DFT results

compound	symmetry	system	theory	remark	result
Sr3Mg2	P4/mbm	-	DFT-r2SCAN	doubtful: the k-mesh, or the interpolation on it, may be too coarse	lattice constant a 9.211 Å; cell length c 5.036 Å
Fe4Pt2Pd2Ni	-	thin (100)-oriented layer, thickness: approx. 11 Å, indexing: ordered cell, substitution: Co for outermost Pd	DFT-PBEsol	-	mean nearest-neighbour distance 2.477 Å; z_max − z_min of the atomic positions 9.428 Å; separation between a replacement atom and the closest atom in the rest of the thin film 2.372 Å
tetragonal Cu3AsTe4	#121	As-site Bi, on 1 of 4 sublattice sites	DFT-r2SCAN	-	near-Fermi-level density of states (DOS, window half-width ≈ 0.4 eV) 0.426 states/eV per atom
rhombohedral Hf2PSe2	#166	Hf-site Mo, on 1 of 14 sublattice sites	rVV10	doubtful	energy of substitution 2.31 eV
tetragonal TiCuAl	#107	-	DFT-r2SCAN	-	lattice constant a 2.848 Å; cell length c 10.56 Å
hexagonal NdAgSn(11-20) surface	#186	slab thickness = 4.7 Å	DFT-PBEsol	-	mean nearest-neighbour distance 2.852 Å; geometric slab thickness excluding atomic radii 2.464 Å; smallest interatomic separation 2.825 Å
Zr2Si	P-62m	(10-10) surface, 6.3 Å film	DFT-PBEsol	-	surface energy σ 2.22 J/m^2
rhombohedral BaCaBiBr(10-11) surface	#166	slab thickness = 4.5 Å	HISS	-	E_vac − E_CBM 2.55 eV
hexagonal FePt2(10-10) surface	#189	slab thickness = 6.4 Å	r2SCAN+rVV10	-	net spin moment 1.39 μ_B/atom
La5Ag4Sn	P4/mmm	(101) surface, 14.6 Å film	DFT-PBEsol	-	near-Fermi-level density of states (DOS, window half-width ≈ 0.2 eV) 0.978 states/eV per atom
ZrMoGe	Pnma	(001) surface, 8.3 Å film	DFT-r2SCAN	-	surface energy σ 2.30 J/m^2
BiF3	P-3c1	(0001) surface, 10.7 Å film	DFT-r2SCAN	-	calculated minimum direct band gap 5.372 eV
orthorhombic ScPdCu	#63	neutral Pd-on-Cu antisite, periodic cell with 36 atoms	DFT-PBEsol	-	near-Fermi-level density of states (DOS, window half-width ≈ 0.4 eV) 0.627 states/eV per atom
Hf2N	Pnnm	(001) surface, 9.6 Å film	DFT-HSE06	-	near-Fermi-level density of states (DOS, window half-width ≈ 0.2 eV) 0.425 states/eV per atom
trigonal ordered TaMoS2.5Se1.5	#156	Ta-site Nb (next to 3 S and 3 Se), on 1 of 6 sublattice sites	DFT (LDA)	-	near-Fermi-level density of states (DOS, window half-width ≈ 0.4 eV) 0.377 states/eV per atom
rhombohedral AgInSe2	#166	In-site P, on 1 of 7 sublattice sites	PET-OMat-S (machine-learned potential)	-	energy of substitution 1.52 eV